First-principles data

PET-MAD-S 1.6 (machine-learned potential) run on Sc2HfRu3Si3 (Amm2) finished: bulk modulus = 163 GPa
LDA run on B2 PdAl (Pm-3m) finished: calculated band gap = 0.00 eV
r²SCAN run on cubic Na4BaSr3As4 (P-43m) finished: mean electron mass = 0.21 electron masses
r²SCAN run on monoclinic CsMgAuSeS (C2/m) finished: static permittivity = 8.9
HSE run on cubic Co4Mn3Fe (Im-3m) finished: density of states within about 0.2 eV of the Fermi level = 0.443 states/eV per atom, spin polarisation near the Fermi level = -56.20 %, largest spin moment on one atom = 3.886 μB
r²SCAN run on CsRbInGaO4 (I-4) finished: mean electronic relative permittivity = 3.314, long-wavelength refractive index (mean over directions) = 1.820, birefringence (extraordinary less ordinary index) = -0.030
r²SCAN run on Mn2Fe2PdNi (P2/m) finished: lattice constant b = 2.703 Å, lattice constant c = 6.317 Å, density = 8.101 g/cm³, β of the conventional cell = 90.62 °
vdW-DF run on trigonal ZrNb2ReS8 (P3m1), (0001) in-plane biaxial strain of -1.6% (remark: doubtful: a missing or small moment may come from starting with too little spin, or none) finished: spin polarisation near the Fermi level = 1.38 %, largest spin moment on one atom = 0.151 μB
GGA-PBEsol run on monoclinic Mg2Sn2PAs3 (C2) finished: mean electron mass = 0.07 electron masses
r²SCAN run on tetragonal LaNi2In2B (P4/mmm) finished: density = 7.844 g/cm³, mean distance to the nearest neighbour = 2.412 Å, lattice constant a = 4.161 Å, lattice constant c = 6.074 Å, mean distance from the Ni site to its 2 nearest neighbours = 2.080 Å
r2SCAN+rVV10 run on tetragonal Ba2IrAuN (P4/mmm) finished: volume = 24.6 Å³ per atom
LAK run on orthorhombic Rb2NaAgTiSe4 (C222) finished: calculated band gap = 1.75 eV
GGA-PBEsol run on α-Zn2V2O7 (C2/c), -1% uniaxial strain along [001] finished: lowest optical phonon at the zone centre (negative if imaginary) = 71.22 cm⁻¹, mean electronic relative permittivity = 4.482, long-wavelength refractive index (mean over directions) = 2.117
r²SCAN run on rhombohedral ZnInF6 (R-3), sheared by +3.6% between the [0001] and [1-100] axes finished: mean distance to the nearest neighbour = 1.946 Å, shortest distance from Zn to its first shell of neighbours = 1.915 Å, longest distance from Zn to its first shell of neighbours = 1.959 Å
SevenNet-0 (machine-learned potential) run on tetragonal Ag2CoBr4 (I-42m) finished: elastic constant C11 = 7.62 GPa, elastic constant C12 = 1.45 GPa, elastic constant C13 = 10.68 GPa, elastic constant C33 = 19.51 GPa, elastic constant C44 = 5.84 GPa, highest zone-centre vibration of the computed cell = 204.5 cm⁻¹
optB86b-vdW run on monoclinic yttrium orthoniobate (P2/c) finished: hole mass (harmonic mean over directions) = 1.807 m_e